DFT results

NaICl2 [C2/c] by r²SCAN → atomic volume 30.5 Å³/atom
ZnCoRuTa [F-43m] by SevenNet-l3i5 (machine-learned potential) → atomic volume 14.0 Å³/atom